Simulation summary

defect chalcopyrite CdIn2Se4 by r2SCAN+rVV10 → Fröhlich coupling α of the electrons 0.46, binding of the electrons' large polaron 10.9 meV, Fröhlich coupling α of the holes 0.94, binding of the holes' large polaron 22.6 meV, mean energy of the longitudinal polar phonons 24 meV, static permittivity behind the polarons 10.1
AsIrSb in P21/c by r²SCAN → electronic permittivity 18.97, lowest optical vibration at Γ 91 cm⁻¹, highest vibration at Γ, with the longitudinal shift 291 cm⁻¹
chalcopyrite CdSnP2 in I-42d by r2SCAN+rVV10 with independent particles and r2SCAN+rVV10's gap, where absorption reaches 1 per μm → photon energy at which absorption reaches 1 per μm 0.97 eV
BClLi4N2 in P4/mmm by r²SCAN (remark: without LO-TO splitting) → highest zone-center phonon frequency 1743 cm⁻¹
Hg2O3Te in Pma2 by r2SCAN+rVV10 → density 8.22 g/cm³, energy above competing phases 45 meV/atom, cohesive energy 2.78 eV/atom [experiment: density = 8.12 g/cm³ (magnolite, X-ray)]
HfI2N2Zr in Pmm2 by r2SCAN+D4 → density 6.26 g/cm³, energy above competing phases 1 meV/atom
AuGa4 in Ccce by r²SCAN → mean absorption of a small sphere in water from 700 to 1350 nm 2.0 μm² per μm³, mean absorption of a small sphere in water from 400 to 700 nm 6.4 μm² per μm³
AlIn3Pt2 in Pn-3m by r²SCAN → density 10.13 g/cm³, cohesive energy 4.32 eV/atom, states at Fermi level 0.373 per eV per atom
CaGeLiPd in Pnma by r²SCAN → net magnetic moment 0.00 μB per atom
beta-CK2O3 by r²SCAN → static dielectric constant 6.7 [experiment: CK2O3 (P21/c): static permittivity = 5.6 (289 K)]
K2NiS2 in Immm by r2SCAN+rVV10 → net magnetic moment 0.00 μB per atom
ILaO2Sr in Cmcm by HSE06 → theoretical least direct gap 4.63 eV, density 5.17 g/cm³, energy above competing phases -26 meV/atom
ilmenite-type ZnSnO3 in R-3 by r²SCAN → density 6.76 g/cm³, cohesive energy 4.37 eV/atom
Ru2Si2Sr in I4/mmm by r²SCAN → spin polarisation of the current, negative for the minority spin 0.0 %
KO2Sc in P63/mmc, temperature: 300, carriers: electrons, doping: 19 by r²SCAN → mobility of electrons at 300 K by AMSET along the second-best axis 34 cm²/(V s), share of polar phonons in the pure crystal's scattering of electrons at 300 K 98 %, rate at which polar phonons scatter electrons in the pure crystal at 300 K 58.4 per ps, mobility with 10¹⁹ electrons per cm³ at 300 K by AMSET 36 cm²/(V s), conductivity with 10¹⁹ electrons per cm³ at 300 K by AMSET 58 S/cm, electrons' deformation potential 1.8 eV
C-type Lu2O7Si2 by r2SCAN, of the electrons alone, at long wavelengths → refractive index 1.761, birefringence 0.063 [experiment: Lu2O7Si2 (C2/m): refractive index = 1.74 (Ce-doped)]